Simulation summary

1. Be3CuSe2Te2 (space group C2): vdW-DF-cx (remark: doubtful: it includes the strain energy of another functional's geometry) mixing energy relative to Be2SeTe and Cu2SeTe in the I-42d structure 44.16 meV per atom